DFT results

## AuCuSi2 (P2/m), neutral silicon on the gold site (Si_Au), 32-atom supercell, referenced to the pure elements
vdW-DF2 results
remark: doubtful: it includes the strain energy of another functional's geometry
formation energy: 1.1 eV

## Mg6CdZnO8 (Cmmm), neutral O vacancy (next to 2 Cd, 2 Mg and 2 Zn), 32-atom cell, from the pure elements
GGA-PBEsol results
formation energy: 3.8 eV

## TcSi (P213), neutral technetium vacancy (V_Tc), 32-atom simulation cell, Tc-rich chemical potentials
r2SCAN meta-GGA results
formation energy: 2.1 eV

## Ag2GaAl6 (C2/m), neutral neon at an interstitial site (Ne_i), 27-atom supercell, referenced to the pure elements
GGA-PBEsol results
remark: doubtful: the cell, or its vacuum, may be too small for this result
formation energy: 3.6 eV

## TaNb2MoCo12 (I4mm), neutral niobium vacancy (V_Nb) (site 1 of 2), 32-atom supercell, referenced to the pure elements
MACE-MPA-0 (machine-learned potential) results
formation energy: 3.5 eV

## ordered Si0.5Sn0.5 (C2), neutral tin vacancy (V_Sn) (site 3 of 3), 30-atom simulation cell, Sn-rich chemical potentials
vdW-DF3-opt2 results
remark: doubtful: it includes the strain energy of another functional's geometry
formation energy: 1.8 eV

## Zr4InGeN2 (P-6m2), neutral nitrogen self-interstitial (N_i), 32-atom supercell, referenced to the pure elements
PET-OMAD-S (machine-learned potential) results
formation energy: 0.0 eV

## Y4GeBi2Te (P2/m), neutral bismuth on the germanium site (Bi_Ge), 32-atom supercell, referenced to the pure elements
PET-OMAD-S (machine-learned potential) results
formation energy: -0.2 eV

## Ti2Ga5 (P4/mbm), neutral titanium on the gallium site (Ti_Ga) (site 1 of 2), 42-atom simulation cell, Ga-rich chemical potentials
HSE06 hybrid DFT results
remark: doubtful: it includes the strain energy of another functional's geometry
formation energy: 2.6 eV

## ordered Mg0.2Hg0.8Te (Cm), neutral tellurium vacancy (V_Te) (site 2 of 5), 30-atom supercell, referenced to the pure elements
r2SCAN meta-GGA results
formation energy: 1.3 eV

## Y2Ni4ZnAs3 (P-4m2), neutral yttrium vacancy (V_Y), 30-atom supercell, referenced to the pure elements
PET-OMat-S (machine-learned potential) results
formation energy: 3.8 eV

## Ti2GeN (R-3m), neutral germanium vacancy (V_Ge), 28-atom supercell, referenced to the pure elements
HSE06 hybrid DFT results
remark: doubtful: it includes the strain energy of another functional's geometry
formation energy: 1.3 eV